{"formula": "A15 niobium metal", "xc": "HSE06", "electronic density of states near the Fermi level (within about 0.2 eV) [states/eV per atom]": 0.781}
{"formula": "ZnNaCs2F6", "sg": "Fm-3m, cubic", "case": "(111) in-plane biaxial strain of -1%", "xc": "HSE06", "remark": "doubtful: the average over energy may be far from the value at the Fermi level itself, and can even change the other way", "electronic density of states near the Fermi level (within about 0.2 eV) [states/eV per atom]": 0.841}
{"formula": "Cr3Si-type SnMo3", "xc": "LAK", "electronic density of states near the Fermi level (within about 0.2 eV) [states/eV per atom]": 0.563}
{"formula": "RuNiLaSi2", "sg": "P4/nmm, tetragonal", "xc": "r²SCAN-L", "electronic density of states near the Fermi level (within about 0.2 eV) [states/eV per atom]": 0.525}
{"formula": "Al3Ru", "sg": "P6_3/mmc, hexagonal", "xc": "r2SCAN", "electronic density of states near the Fermi level (within about 0.2 eV) [states/eV per atom]": 0.246, "Hill shear modulus [GPa]": 83.53, "polycrystalline Young's modulus (Hill) [GPa]": 211.9, "elastic stiffness coefficient c11 [GPa]": 294.4, "elastic stiffness coefficient c12 [GPa]": 136.2, "elastic stiffness coefficient c13 [GPa]": 51.62}
{"formula": "CuPt5", "sg": "P-62m, hexagonal", "xc": "PBEsol", "electronic density of states near the Fermi level (within about 0.2 eV) [states/eV per atom]": 1.585, "Hill shear modulus [GPa]": 66.69, "polycrystalline Young's modulus (Hill) [GPa]": 184.4, "elastic stiffness coefficient c11 [GPa]": 388.8, "elastic stiffness coefficient c12 [GPa]": 226.3, "elastic stiffness coefficient c13 [GPa]": 190.4}
{"formula": "Ag4SO5", "sg": "I4/m", "xc": "SG4", "electronic density of states near the Fermi level (within about 0.2 eV) [states/eV per atom]": 0.505}
{"formula": "CoGaAl", "sg": "P42/mmc", "xc": "r2SCAN", "electronic density of states near the Fermi level (within about 0.2 eV) [states/eV per atom]": 0.463, "Hill shear modulus [GPa]": 79.71, "polycrystalline Young's modulus (Hill) [GPa]": 200.2, "elastic stiffness coefficient c11 [GPa]": 280.1, "elastic stiffness coefficient c12 [GPa]": 26.78, "elastic stiffness coefficient c13 [GPa]": 72.56}
{"formula": "PdCo2CrN", "sg": "P4/mmm, tetragonal", "xc": "LDA", "electronic density of states near the Fermi level (within about 0.2 eV) [states/eV per atom]": 1.411, "near-E_F spin polarization [%]": 3.12, "highest spin moment of any atom [Bohr magnetons]": 0.965}
{"formula": "Al7Cd", "sg": "Fm-3m, cubic", "xc": "PBEsol", "remark": "doubtful", "electronic density of states near the Fermi level (within about 0.2 eV) [states/eV per atom]": 0.355}
{"formula": "AlPt4", "sg": "I4/m, tetragonal", "xc": "LAK", "electronic density of states near the Fermi level (within about 0.2 eV) [states/eV per atom]": 0.999}
{"formula": "Zn6CuRuSr2", "sg": "C2/m, monoclinic", "xc": "r2SCAN", "electronic density of states near the Fermi level (within about 0.2 eV) [states/eV per atom]": 0.410}